{"compound": "lithium indium telluride", "space_group": "R3̄m, No. 166", "experiment": "LiInTe2 (tetragonal, I-42d): density = 4.87 g/cm³", "method": "PBEsol", "crystal density [g/cm3]": 5.961, "mean nearest-neighbour distance [Å]": 2.971, "a-axis length [Å]": 4.179, "unit-cell edge length c [Å]": 20.83, "Li-site bond length averaged over the 6 nearest neighbours [Å]": 2.974}
{"compound": "MoSeTe", "system": "isolated sheet, biaxial strain ε∥ = +2.4%", "method": "HSEsol", "calculated Eg [eV]": 1.62}
{"compound": "ordered GaP₀.₆As₀.₄", "space_group": "R3m, No. 160", "method": "PBEsol", "formation enthalpy [eV atom⁻¹]": -0.36}
{"compound": "YGa₅N₆", "space_group": "P3m1, No. 156", "method": "LDA", "calculated Eg [eV]": 1.84}
{"compound": "LiCo₃C", "space_group": "Pm3̄m, No. 221", "method": "PET-OMat-S (machine-learned potential)", "remark": "without LO-TO splitting", "ω_max(Γ) [cm^-1]": 645}
{"compound": "SnCdSSe", "space_group": "Pm, No. 6", "method": "rev-vdW-DF2", "crystal density [g/cm3]": 5.853, "mean nearest-neighbour distance [Å]": 2.731, "a-axis length [Å]": 4.142, "lattice parameter b [Å]": 4.118, "unit-cell edge length c [Å]": 11.38, "lattice angle β of the conventional cell [°]": 90.37}
{"compound": "fcc iron", "experiment": "ordered moment = 0.7 μB (fcc, for Fe, metastable fcc phase), Young's modulus = 120 GPa (austenite (fcc), 1185 K, dynamic technique); Fe (Im-3m): shear modulus = 81.6 GPa (293 K, soft)", "method": "PBE", "remark": "not the ground state", "DOS within ~0.2 eV of EF [states/eV per atom]": 1.571, "mean magnitude of the group velocity on the Fermi surface [10⁵ m/s]": 3.673, "degree of spin polarisation around EF [%]": 16.05, "highest spin magnetic moment among all atomic sites [Bohr magnetons]": 1.072, "Hill-averaged shear modulus GH [GPa]": 141.0, "polycrystalline Young's modulus (Hill) [GPa]": 346.1}
{"compound": "NiAgAl2", "space_group": "R3m", "method": "PET-OMat-S (machine-learned potential)", "formation enthalpy [eV atom⁻¹]": -0.08}